Simulation summary

Cd2ZnTe3 (space group Imm2)
functional: DD-RSH-CAM with spin-orbit coupling
offset of the lowest direct gap above the band gap calculated with DD-RSH-CAM: 0.00 eV